DFT results

At the r2SCAN+rVV10//rev-vdW-DF2 level, the reaction Hf(CH3NCH2)(N(CH3)2)* → Hf(N(CH3)2)* + CH3NCH2* on Si-terminated HfSi(210) (axes b < c < a) (remark: the same calculation in rev-vdW-DF2 missed its lab check) shows a reaction barrier measured from the adsorbed reactant of 1.91 eV.
At the DD-PBE0 level, low-density amorphous InGaZnO4 (mass density 5.53 g/cm³) containing an H_i defect (remark: a learned potential made the glass; not checked against measurements; in r2SCAN it would probably ionise first at some sites) shows a σ of the lowest single-hop Em over sites (H transfer from metal to metal, charge -1) of 0.45 eV.